| formula | symmetry | theory | remark | result |
|---|---|---|---|---|
| monoclinic Ni₃Pd₂Se₈ | C2/m | DFT-r2SCAN | - | imaginary part of the interband dielectric function at 3 eV 10; imaginary part of the interband dielectric function at 5 eV 3.7 |
| monoclinic PmY₂In₃Te₆ | C2/m | DFT-HSE06 | 4f levels left out | computed VBM–CBM gap 0.19 eV |
| monoclinic Tl₃YPu₂S₆ | C2/m | r2SCAN+rVV10 | - | computed lowest direct bandgap 0.87 eV; computed band gap with SOC 0.70 eV |
| TaPd2Pt | I-4m2 | DFT-r2SCAN | - | bulk elastic modulus 251 GPa |
| tetragonal MnPt₁₂In₃ | P4/mmm | DFT-r2SCAN | metallic, and in good metals electrons carry most of the heat | B/G 3.31; longitudinal sound velocity 4.15 km s⁻¹; transverse sound velocity 1.93 km s⁻¹; mean sound velocity vm 2.17 km s⁻¹; Debye temperature TD 257 K; minimum lattice thermal conductivity 0.71 W m-1 K-1 |
| orthorhombic Ca₃Ni₆Sn₅ | Immm | DFT-r2SCAN | - | nearest-neighbour Ni–Sn distance 2.54 Å; nearest-neighbour spacing d(Ni–Ni) 2.56 Å; nearest-neighbour Ca–Ni distance 2.96 Å |
| monoclinic Cs₂CoPdO₄ | C2/m | DFT-HSE06 | - | computed lowest direct bandgap 2.32 eV |
| cubic ScHfRuIr | F4̄3m | DFT-r2SCAN | - | Sc 3d orbital occupancy per atom 1.8; band center ε_3d − EF of occupied Sc states -3.05 eV; Hf 5d orbital occupancy per atom 2.9; band center ε_5d − EF of occupied Hf states -3.34 eV; Ru 4d orbital occupancy per atom 7.5; band center ε_4d − EF of occupied Ru states -2.73 eV |
| ScPdZn | P-62m | DFT-r2SCAN | - | Drude plasma frequency 3.52 eV; root-mean-square Fermi velocity 3.20 ×10⁵ m/s; ρλ 14.0 ×10⁻¹⁶ Ω m²; minimum plasma frequency 3.21 eV; largest intraband plasma frequency 4.06 eV; ρ0λ along the best axis 12.0 ×10⁻¹⁶ Ω m² |
| NaMoH2F8 | Cccm | r2SCAN+U shifted to the HSE06 gap | - | computed blueshift of the absorption onset from the bandgap 3.01 eV; optical absorption edge at 10 μm⁻¹ (direct transitions only) 5.58 eV; linear absorption coefficient (direct transitions, 589 nm) 0.00 per μm; photovoltaic efficiency limit of a 0.5 μm film from direct optical transitions 0.4 % |
| triclinic PdH₂I₈ | P1̄ | r2SCAN+rVV10 | - | heat of formation -0.04 eV atom⁻¹ |
| orthorhombic Ra₂In₂O₅ | Ima2 | DFT-HSE06 | - | computed lowest direct bandgap 1.89 eV; computed band gap with SOC 1.90 eV; computed smallest direct gap including spin–orbit coupling (SOC) 1.90 eV |